First-principles data

compound; symmetry; case; method; result
MgTi1.5Cr0.5O4; P1; random alloy; r2SCAN+U; "avg. NN spacing (Ti–O) 2.06 angstrom; avg. NN spacing (Cr–O) 2.01 angstrom"
Pb0.233La0.767Se; Fm-3m; random alloy; r2SCAN+rVV10; "avg. NN spacing (Pb–Se) 3.06 angstrom; avg. NN spacing (La–Se) 3.06 angstrom"
Ni0.5Cu0.5Nb2O6; Pbcn; randomly substituted solid solution; r2SCAN+U; "avg. NN spacing (Ni–O) 2.07 angstrom; avg. NN spacing (Cu–O) 2.07 angstrom"
CuAl(S0.375Se0.625)2; I-42d; randomly substituted solid solution; r2SCAN; "avg. NN spacing (Cu–S) 2.30 angstrom; avg. NN spacing (Cu–Se) 2.43 angstrom; avg. NN spacing (Al–S) 2.28 angstrom; avg. NN spacing (Al–Se) 2.39 angstrom"
Co2Mn0.5Hf0.5Sn; Fm-3m; randomly substituted solid solution; r2SCAN; "avg. NN spacing (Co–Mn) 2.63 angstrom; avg. NN spacing (Co–Hf) 2.65 angstrom"
Ti0.75Hf0.25B2; P6/mmm; randomly substituted solid solution; r2SCAN; "avg. NN spacing (Ti–B) 2.41 angstrom; avg. NN spacing (Hf–B) 2.44 angstrom"
AlSbAs (36.4% As); F-43m; randomly substituted solid solution; r2SCAN+rVV10; "avg. NN spacing (Al–Sb) 2.65 angstrom; avg. NN spacing (Al–As) 2.49 angstrom"
V0.722Cr0.278Si2; P6222; randomly substituted solid solution; r2SCAN; "avg. NN spacing (V–Si) 2.55 angstrom; avg. NN spacing (Cr–Si) 2.54 angstrom"
MgTi0.625Ge0.375O3; R-3; randomly substituted solid solution; r2SCAN; "avg. NN spacing (Ti–O) 1.97 angstrom; avg. NN spacing (Ge–O) 1.92 angstrom"
VAlO3; C2/c; randomly substituted solid solution; r2SCAN+U; "avg. NN spacing (V–O) 2.02 angstrom; avg. NN spacing (Al–O) 1.93 angstrom"
Zn1.5Mg0.5PN3; Cmc21; random alloy; r2SCAN; "avg. NN spacing (Zn–N) 2.04 angstrom; avg. NN spacing (Mg–N) 2.07 angstrom"
HgMgTe (74.3% Hg); F-43m; randomly substituted solid solution; r2SCAN+rVV10; "avg. NN spacing (Hg–Te) 2.83 angstrom; avg. NN spacing (Mg–Te) 2.79 angstrom"
Cu2ZnSi0.5Ge0.5Te4; I-42m; randomly substituted solid solution; r2SCAN+rVV10; "avg. NN spacing (Si–Te) 2.56 angstrom; avg. NN spacing (Ge–Te) 2.63 angstrom"
AgAl(Te0.896S0.104)2; I-42d; randomly substituted solid solution; r2SCAN+rVV10; "avg. NN spacing (Ag–Te) 2.78 angstrom; avg. NN spacing (Ag–S) 2.59 angstrom; avg. NN spacing (Al–Te) 2.62 angstrom; avg. NN spacing (Al–S) 2.30 angstrom"
Co2Mn0.25Ta0.75Al; Fm-3m; randomly substituted solid solution; r2SCAN; "avg. NN spacing (Co–Mn) 2.54 angstrom; avg. NN spacing (Co–Ta) 2.54 angstrom"
Sr2V0.467Rh0.533O4; I4/mmm; randomly substituted solid solution; r2SCAN+U; "avg. NN spacing (V–O) 1.89 angstrom; avg. NN spacing (Rh–O) 2.01 angstrom"